Simulation summary

trigonal ordered In0.25Ga0.75S [P3m1] by DFT-LDA → E_f -0.72 eV/atom
tetragonal Fe9 In2 La1 [P4/mbm] by DFT (PBE) → E_f 0.05 eV/atom
cubic Hf1 La2 O6 Zn1 [Fm-3m] by MACE-MPA-0+D3(BJ) (machine-learned potential) → E_f -3.12 eV/atom
rhombohedral In3 N7 Sc4 [R-3m], R-3m ordering, 29% unlike pairs by PET-OMAD-S (machine-learned potential) → E_f -1.11 eV/atom
monoclinic Nb2 Re1 W1 Zr2 [C2/m] by DFT (PBEsol) → E_f -0.17 eV/atom
hexagonal Al9 Co2 Gd1 [P6/mmm] by PBE+U → E_f -0.37 eV/atom
orthorhombic Ge3 Hf3 N8 [Imm2] by DFT (PBE) (remark: doubtful) → E_f -0.66 eV/atom
tetragonal Ni1 Pt1 Si2 [P4mm] by DFT (PBE) → E_f -0.48 eV/atom